{"formula": "polar Pca2₁ phase of Hf0.5Zr0.5O2 with 3.12 cat.% Mg and compensating vacancies on 1.56% of O sites", "case": "in-plane lattice fixed to the polar phase's (111) plane at +3% biaxial strain, most stable orientation of this phase, one Zr16Hf15MgO63 special quasirandom structure", "xc": "r2SCAN+rVV10", "remark": "not checked against measurements", "shortest edge of the pseudocubic cell [Å]": 5.106, "middle edge of the pseudocubic cell [Å]": 5.116, "longest edge of the pseudocubic cell [Å]": 5.313}
{"formula": "monoclinic (P21/c) ZrO2 with La on 3.12% of the cation sites and F on 1.56% of the anion sites", "case": "stress-free, one quasi-random Zr31LaO63F cell", "xc": "r2SCAN+rVV10", "remark": "not checked against measurements", "shortest edge of the pseudocubic cell [Å]": 5.156, "middle edge of the pseudocubic cell [Å]": 5.249, "longest edge of the pseudocubic cell [Å]": 5.304}
{"formula": "P21/c HfO2 with 12.5% of the cations replaced by Fe, charge-balanced by O vacancies at 3.12% site concentration", "case": "σ = 0, single SQS configuration, Hf28Fe4O62", "xc": "DFT-LDA", "remark": "not checked against measurements", "shortest edge of the pseudocubic cell [Å]": 5.043, "middle edge of the pseudocubic cell [Å]": 5.102, "longest edge of the pseudocubic cell [Å]": 5.224}
{"formula": "polar o-ZrO2 with 6.25% of the cations replaced by Ge", "case": "in-plane lattice fixed to the polar phase's (001) plane at +1% biaxial strain, most stable orientation of this phase, one Zr30Ge2O64 special quasirandom structure", "xc": "r2SCAN+rVV10", "remark": "not checked against measurements", "shortest edge of the pseudocubic cell [Å]": 5.017, "middle edge of the pseudocubic cell [Å]": 5.093, "longest edge of the pseudocubic cell [Å]": 5.349}
{"formula": "Ba-doped, O-deficient tetragonal ZrO2 (P42/nmc) with Ba on 3.12% of cation sites and compensating vacancies on 1.56% of O sites", "case": "in-plane lattice fixed to the polar phase's (001) plane at -1% biaxial strain, most stable orientation of this phase, one Zr31BaO63 special quasirandom structure", "xc": "GGA-PBEsol", "remark": "not checked against measurements", "shortest edge of the pseudocubic cell [Å]": 5.002, "middle edge of the pseudocubic cell [Å]": 5.119, "longest edge of the pseudocubic cell [Å]": 5.223}
{"formula": "antipolar Pbca-HfO2 with 3.12% of the host cations replaced by magnesium and 1.56% of the oxygen sites left vacant to compensate", "case": "in-plane lattice fixed to the polar phase's (111) plane at -2% biaxial strain, most stable orientation of this phase, one Hf31MgO63 special quasirandom structure", "xc": "r²SCAN", "remark": "not checked against measurements", "shortest edge of the pseudocubic cell [Å]": 4.976, "middle edge of the pseudocubic cell [Å]": 5.039, "longest edge of the pseudocubic cell [Å]": 5.192}
{"formula": "antipolar orthorhombic HfO2 (space group Pbca) in which niobium substitutes for 3.12% of the cations and nitrogen for 1.56% of the anions", "case": "σ = 0, single SQS configuration, Hf31NbO63N", "xc": "GGA-PBEsol", "remark": "not checked against measurements", "shortest edge of the pseudocubic cell [Å]": 4.987, "middle edge of the pseudocubic cell [Å]": 5.043, "longest edge of the pseudocubic cell [Å]": 5.217}
{"formula": "monoclinic (P21/c) Hf0.5Zr0.5O2 with S on 3.12% of the anion sites", "case": "σ = 0, single SQS configuration, Hf16Zr16O62S2", "xc": "GGA-PBEsol", "remark": "not checked against measurements", "shortest edge of the pseudocubic cell [Å]": 5.125, "middle edge of the pseudocubic cell [Å]": 5.236, "longest edge of the pseudocubic cell [Å]": 5.252}
{"formula": "P42/nmc tetragonal HfO2 containing 3.12% cerium on the metal sites", "case": "σ = 0, single SQS configuration, Hf31CeO64", "xc": "r2SCAN+rVV10", "shortest edge of the pseudocubic cell [Å]": 5.058, "middle edge of the pseudocubic cell [Å]": 5.058, "longest edge of the pseudocubic cell [Å]": 5.186}
{"formula": "antipolar Pbca-Hf0.5Zr0.5O2 with 6.25% of the host cations replaced by gallium and 1.56% of the oxygen sites left vacant to compensate", "case": "in-plane lattice fixed to the polar phase's (001) plane at +3% biaxial strain, most stable orientation of this phase, one Hf15Zr15Ga2O63 special quasirandom structure", "xc": "GGA-PBEsol", "remark": "not checked against measurements", "shortest edge of the pseudocubic cell [Å]": 4.877, "middle edge of the pseudocubic cell [Å]": 5.174, "longest edge of the pseudocubic cell [Å]": 5.392}
{"formula": "antipolar orthorhombic (Pbca) HfO2 with Ce on 6.25% of the cation sites, with the dopants filling adjacent cation planes in turn, normal to the polar phase's c axis", "case": "σ = 0, Hf30Ce2O64 supercell", "xc": "DFT-LDA", "shortest edge of the pseudocubic cell [Å]": 4.982, "middle edge of the pseudocubic cell [Å]": 5.026, "longest edge of the pseudocubic cell [Å]": 5.195}
{"formula": "sub-stoichiometric tetragonal ZrO2 (P42/nmc) with 3.12% uncompensated vacancies on O sites", "case": "clamping: polar-phase (001) plane at -2% biaxial strain, orientation: lowest in energy for this phase, cell: Zr32O62", "xc": "GGA-PBEsol", "remark": "not checked against measurements", "shortest edge of the pseudocubic cell [Å]": 4.951, "middle edge of the pseudocubic cell [Å]": 5.100, "longest edge of the pseudocubic cell [Å]": 5.149}